compound, system, functional, remark, ⁹¹Zr anisotropic hyperfine coupling constant b (A∥ = a + 2b) [MHz]
monoclinic zirconia, "Ca at the Zr position next to Ta at the Zr position, charge -2, spin 1/2, about C1 symmetry, nucleus: Zr with 7 O at 2.07 to 2.27 Å, 3.46 Å from the atom with the most spin", DD-PBE0 on HSE06 geometries, hardly checked against measurements for such a metal; the isotropic part lacks core polarization, -0.60